Computed values

Within SCAN+rVV10, substitutional chromium on the platinum site (Cr(Pt)) in Cu3 Pt1 (space group Pm-3m) (sublattice concentration 1/8) is found to have a spin polarisation near the Fermi level of 5.99 %, a net spin moment of the cell of 4.6 μB and a largest spin moment on one atom of 3.725 μB.

Ag1 Bi2 F1 O3 (space group P21/m) was studied in r2SCAN+D4, where its mean electron effective mass equals 0.79 electron masses.

Substitutional lithium on the tin site (Li(Sn)) in rutile SnO2 (space group P42/mnm) (sublattice concentration 1/8) was studied in r2SCAN, where its lattice constant a equals 4.777 Å, its lattice constant c equals 3.205 Å, its mean distance from the doped site to its 6 nearest neighbours equals 2.098 Å and its change in volume per atom equals 0.389 %.

Within r2SCAN, Au1 In2(311) surface (space group Fm-3m) (d_slab = 7.9 Å) is found to have a work function of 4.30 eV.

Within LDA, a neutral Sn vacancy (site 2 of 2) in Y8Sn5Bi (space group I-4) (28-atom cell) is found to have a density of states within about 0.4 eV of the Fermi level of 0.832 states/eV per atom.

C2 Ru1 U2(001) surface (space group I4/mmm) (d_slab = 12.3 Å) was studied in r2SCAN (remark: doubtful), where its spin polarisation near the Fermi level equals 81.81 %.

Within PET-OMat-S (machine-learned potential), Ga1 Te5 Y6 (space group C2/m) is found to have a shear modulus (Hill average) of 26.68 GPa, a Young's modulus (Hill average) of 68.74 GPa, a Poisson's ratio (Hill average) of 0.288, a longitudinal speed of sound in a polycrystal of 3.901 km/s, a transverse speed of sound in a polycrystal of 2.128 km/s and an elastic Debye temperature of 229.6 K.

Within HSE06, Au2 Ca4 Ge1 (space group R-3m) is found to have a density of states within about 0.4 eV of the Fermi level of 0.305 states/eV per atom.